Computed values

EuSeO4 [Cmcm, #63] by r²SCAN => nearest neighbours (Se–O) 1.65 Å, nearest neighbours (Eu–O) 2.49 Å
Sc3Ta3Ru10B4 [Amm2, #38] by r²SCAN => nearest neighbours (Ru–B) 2.19 Å, nearest neighbours (Ta–Ru) 2.63 Å, nearest neighbours (Sc–B) 2.70 Å